Computed values

ωB97M-V without VV10//ωB97X-D3(BJ) gives gaseous GeHMe (name: hydrido(methyl)germanium) a permanent dipole moment (PDM) of 0.65 D.